Simulation summary

When Si-rich a-SiN:H (13% H) containing one added Mo atom (charge 0, mean over cells' lowest sites) is calculated with DFT-r2SCAN (remark: not checked against measurements; the glass is a bond-switching model), the solution energy relative to bulk Mo is 2.04 eV and the solution energy referenced to the isolated Mo atom is -3.58 eV.

We ran B2GP-PLYP-D3(BJ)//ωB97X-D3(BJ) on the formation of the N⁺/CBr⁻ ion pair in electron collisions with free BrCN molecules (parent molecule: cyanogen bromide) (remark: not checked against measurements) and found that its thermochemical threshold Eth(0 K) is 21.10 eV.

We ran RPBE on rescaled r2SCAN geometries on a free-standing wire, 0.56 nm across and running along [001], of TiSi₂ [Fddd, #70] (with a the shortest axis and c the longest, 15 atoms per repeat, as Ti5Si10, 300 K, current along the wire) (remark: not checked against measurements; partly reconstructed from the ideal cut; gapped, so only thermal carriers conduct and the value is very unsure) and found that its ballistic Landauer conductance is 0.338 G₀, its Sharvin conductance per unit area is 0.104 ×10¹⁵ S/m², its ballistic G/A as a fraction of the bulk value is 0.197, its relative conductivity σ/σ_bulk (constant-τ approximation, same τ for both) is 0.0422 and its majority-spin ballistic conductance fraction G_maj/(G_maj + G_min) is 36 %.

When a pair of neutral Ar and Ru atoms in vacuum (lowest electronic state found, spin-unrestricted) is calculated with scalar-relativistic MP2 (remark: less sure, as one determinant describes the pair poorly; unlike r2SCAN's), the number of excess majority-spin electrons at a distance of 2.2 Å is 2.

When the reaction Hf(NMe2)4 → HfC8H24N4(H)* (in which the surface's O-H bond parts, with what it took from the surface in brackets; Hf(NMe2)4 = tetrakis(dimethylamido)hafnium) at a full inhibitor layer of pivalic acid (bound by tBuCOOH + OH* → C5H9O2* + H2O; 3.3 per nm²) on non-crystalline HfO₂ with 6.7 surface OH groups per square nanometer (1.19 nm² cell) is calculated with r2SCAN+rVV10 (remark: not checked against measurements; an unconfirmed saddle; one patch of a glass that a learned potential made), the TS energy relative to separated reactants is 1.03 eV, the transition-state energy relative to the adsorbed state is 1.67 eV and the transition-state destabilization by the inhibitor (positive if raised), inhibited minus uninhibited surface at their respective best sites is 3.48 eV.

When an isolated surface vacancy on fcc-Cu(311) (ideal cut) is calculated with RPBE (remark: not checked against measurements), the formation energy relative to the bulk is 0.23 eV.

When an O atom (bonded to 3 Ga at 1.85 to 2.01 Å) in amorphous gallium zinc oxide with an atomic Ga:Zn ratio of 2:1 (defect-free, quenched sample 1) is calculated with DFT-r2SCAN (remark: such values missed their lab check; a learned potential made the glass), the ¹⁷O C_Q is 4.82 MHz and the quadrupolar asymmetry is 0.76.

We ran r2SCAN+rVV10 on F adsorbed on clean TiN(100), coverage 22.4 nm⁻² (0.71 nm² cell) (remark: a rebuilt layer, which a real surface needn't reach; from a provisional projection; the slab may be too thin) and found that its avg. ICOHP(Ti–N) before modification (intact back bonds, lifted surface Ti bound to 1 added F) is -3.09 eV and its mean ICOHP of unbroken Ti–N backbonds after surface modification (lifted surface Ti bound to 1 added F) is -3.02 eV.

We ran optB88-vdW//rev-vdW-DF2 on SiH(CH₃)₃ adsorbed on the Ir(111) surface (remark: the same calculation in rev-vdW-DF2 missed its lab check) and found that its adsorption energy E_ads (negative = bound) is -0.55 eV and its reaction energy to form it from the gases CH₄, SiH₄ and H₂ is 0.13 eV.

When the reaction SiCl4(g) → SiCl3* + Cl* (dissociative adsorption) at neighbouring atoms of two dimers in one row (bare Ge and bare Ge) on otherwise H-covered Si(001)-2×1 (2.36 nm² cell) is calculated with HSE06-D3(BJ)//r2SCAN+rVV10 (remark: r2SCAN+rVV10 missed its lab check on barriers; a barrierless path may exist), the forward reaction barrier from the adsorbed state is 0.36 eV, the transition state energy with respect to the isolated reactants is -0.14 eV, the barrier for the reverse reaction is 2.13 eV and the overall barrier height, largest energy difference between any state and a later, higher one is 0.36 eV.

We ran HSE06+rVV10 on r2SCAN+rVV10 geometries on one Cr atom on free-standing monolayer h-BN with a single B vacancy (remark: not checked against measurements; leaving the opening costs more) and found that its cross-layer diffusion barrier starting at the landing site is 1.57 eV.

When the reaction GeH3SiH3(g) → GeH2SiH3* + H* (dissociative adsorption) at two bonded surface atoms (bare Si and bare Si) on H-terminated Si(110) (except at the reaction site) (1.25 nm² cell) is calculated with r2SCAN+rVV10 (remark: so low a frequency is only rough), the imaginary wavenumber of the transition state (lower limit) is 192 cm⁻¹.